First-principles data

[r²SCAN] Si (silicon) (space group Fd-3m), substitutional Al on the Si site at the 90° Shockley partial dislocation, Burgers vector 1/6⟨112⟩, line along ⟨110⟩, glide plane (111), core structure: glide set, with the double-period reconstruction, one defect per 15.4 Å of line (remark: this method missed its lab check): binding energy to the dislocation (positive if they attract, Fermi level 0.07 eV above the valence band) = 0.49 eV, binding energy to the dislocation (positive if they attract, Fermi level 0.59 eV above the valence band) = 0.49 eV